According to r2SCAN+rVV10, the (111) surface of La-Sn-Bi compound LaSnBi (space group P4/nmm) has an E<sub>surf</sub> of 0.65 J/m². At the r2SCAN+rVV10 level, a (105)-oriented Nd<sub>2</sub>SiS surface (space group I4<sub>1</sub>/amd) shows an E<sub>surf</sub> of 1.14 J/m². At the DFT-r2SCAN level, the (100) surface of MgSb2O6 (space group P42/mnm) shows an E<sub>surf</sub> of 1.47 J/m². According to DFT-r2SCAN, a (101)-oriented ordered Sn<sub>0.5</sub>Si<sub>0.5</sub>Se<sub>2</sub> surface (space group I-4) has an E<sub>surf</sub> of 0.43 J/m². At the DFT-r2SCAN level, the (110) surface of magnesium gallium tin nitride (MgGa<sub>2</sub>SnN<sub>4</sub>) (space group I-42m) shows an E<sub>surf</sub> of 1.87 J/m². According to DFT-r2SCAN, a (331)-oriented NaBC<sub>4</sub>N<sub>4</sub> surface (space group Fd-3m) has an E<sub>surf</sub> of 0.18 J/m². At the DFT-r2SCAN level, the (331) surface of TaW3 (space group Fm-3m) shows an E<sub>surf</sub> of 3.66 J/m². According to DFT-r2SCAN, the (01-15) surface of HgPb4 (space group R-3m) (remark: perhaps lowered by a distortion) has an E<sub>surf</sub> of 0.26 J/m². According to DFT-r2SCAN, a (110)-oriented ordered Tl<sub>3</sub>Mg<sub>0.125</sub>Zn<sub>0.875</sub>Cl<sub>5</sub> surface (space group I-4m2) has an E<sub>surf</sub> of 0.15 J/m². At the DFT-r2SCAN level, a (111)-oriented SrCaLaBiO<sub>6</sub> surface (space group Pc) shows an E<sub>surf</sub> of 1.10 J/m². According to r2SCAN+rVV10, the (221) surface of hafnium zirconium nitride (Hf<sub>6</sub>Zr<sub>3</sub>N) (space group Cmc2<sub>1</sub>) has an E<sub>surf</sub> of 2.30 J/m². According to DFT-r2SCAN, the (11-20) surface of YSi2 (space group P6/mmm) has an E<sub>surf</sub> of 0.64 J/m². According to r2SCAN+rVV10, the (100) surface of praseodymium indium oxide (PrInO<sub>3</sub>) (space group Pnma) has an E<sub>surf</sub> of 1.47 J/m². According to DFT-r2SCAN, a (310)-oriented ordered Ba<sub>0.5</sub>Ca<sub>0.5</sub>Ga<sub>2</sub>O<sub>4</sub> surface (space group Imm2) has an E<sub>surf</sub> of 1.23 J/m². According to DFT-r2SCAN, a (100)-oriented ordered ZnTe<sub>0.75</sub>S<sub>0.25</sub> surface (space group P-43m) has an E<sub>surf</sub> of 0.45 J/m². At the DFT-r2SCAN level, the (100) surface of hafnium tin selenide (HfSnSe) (space group P4/nmm) shows an E<sub>surf</sub> of 0.47 J/m². According to r2SCAN+rVV10, a (201)-oriented CdSbP surface (space group Pna2<sub>1</sub>) has an E<sub>surf</sub> of 0.57 J/m². At the DFT-r2SCAN level, the (111) surface of terbium titanium oxide (Tb<sub>2</sub>Ti<sub>2</sub>O<sub>7</sub>) (space group Fd-3m) (remark: may be polar) shows an E<sub>surf</sub> of 1.45 J/m². At the r2SCAN+rVV10 level, the (001) surface of rubidium zinc sulfide (Rb<sub>2</sub>Zn<sub>3</sub>S<sub>4</sub>) (space group Ibam) shows an E<sub>surf</sub> of 0.42 J/m². At the DFT-r2SCAN level, the (110) surface of Ho-Au-Pb compound HoAuPb (space group F-43m) shows an E<sub>surf</sub> of 1.18 J/m². At the r2SCAN+rVV10 level, a (110)-oriented Ta<sub>4</sub>SiTe<sub>4</sub> surface (space group Pbam) shows an E<sub>surf</sub> of 0.16 J/m². According to r2SCAN+rVV10, a (010)-oriented Ag<sub>2</sub>GeS<sub>3</sub> surface (space group Cmc2<sub>1</sub>) has an E<sub>surf</sub> of 0.41 J/m². At the DFT-r2SCAN level, a (110)-oriented Cd<sub>11</sub>Ti(CN<sub>2</sub>)<sub>12</sub> surface (space group C2/m) shows an E<sub>surf</sub> of 0.40 J/m². At the DFT-r2SCAN level, the (0001) surface of Nb-Ni compound NbNi (space group R-3m) shows an E<sub>surf</sub> of 2.30 J/m².